Computed values

Q: What does PBEsol give for the Nb₈Ir (100) surface (space group I4/mmm, #139) (4.8-Å-thick slab)?
A: The electron work function is 3.8 eV.

Task: estimate the r2SCAN result for Hf substituting for Mo in Mo2C (space group P-31m) (1 in 18) (remark: doubtful).
Answer: ΔE_sub -1.4 eV